First-principles data

MoSnS2Te2, ultrathin sheet, same cell size and shape as MoReS2Te2 by PBEsol (remark: doubtful) => electron work function 4.48 eV
Sc2Sn2S5, sheet, on the lattice of Sc2Ge2S5 by r2SCAN => electron work function 5.88 eV
V2S3Se, sheet by LDA (remark: doubtful) => electron work function 6.02 eV
HgGaSSe, ultrathin sheet, strained +1% along both in-plane axes by LDA (remark: doubtful) => electron work function 6.11 eV
lanthanum diiodide, ultrathin sheet, strained +0.8% along both in-plane axes by PBEsol => electron work function 3.89 eV
MoReS4, ultrathin sheet, strained -0.8% along both in-plane axes by PBE => electron work function 4.50 eV
HfVS4, ultrathin sheet, uniaxial strain of +0.8% in the sheet plane, transverse to the shortest primitive vector by PBE => electron work function 5.91 eV
SnHfS2Se2, sheet by r2SCAN (remark: doubtful) => electron work function 6.27 eV
HfWSe4, sheet by PBEsol (remark: doubtful) => electron work function 4.87 eV
WVS2Se2, sheet by PBE (remark: doubtful) => electron work function 5.39 eV
ReSSe, ultrathin sheet by PBE (remark: doubtful) => electron work function 4.86 eV
PtSeTe, ultrathin sheet, strained +1% along both in-plane axes by r2SCAN (remark: doubtful) => electron work function 5.14 eV
zinc indate, ultrathin sheet by PBE (remark: doubtful) => electron work function 6.32 eV
MoSSe, ultrathin sheet by PBE (remark: doubtful) => electron work function 5.09 eV
titanium ditelluride, ultrathin sheet by WC (remark: doubtful) => electron work function 4.84 eV
carbon, ultrathin sheet, strained +2% along both in-plane axes by PBEsol => electron work function 4.47 eV
MoReTe4, ultrathin sheet by r2SCAN => electron work function 4.49 eV
NiFePBr, ultrathin sheet by PBEsol (remark: doubtful) => electron work function 4.78 eV
WReS4, sheet by PBE => electron work function 4.34 eV
Nb2CS2, ultrathin sheet, uniaxial Δa/a0 = +3%, with a the shortest lattice vector by PBEsol => electron work function 5.62 eV
Hf2SSe2Te, ultrathin sheet, same cell size and shape as Pt2SSe2Te by LDA (remark: doubtful) => electron work function 5.06 eV
TiOCl, sheet, on the lattice of VOCl by HSEsol (remark: doubtful: this k-mesh is coarse for a metal) => electron work function 5.11 eV
MoTaSe4, ultrathin sheet, same cell size and shape as HfTaSe4 by PBEsol => electron work function 5.03 eV
PdTa2S5Se, sheet, +2% uniaxial strain along a shortest lattice vector by PW91 (remark: doubtful) => electron work function 5.59 eV